V2RuB2 in Cmmm was studied in r2SCAN meta-GGA, where its theoretical band gap equals 0.0 eV.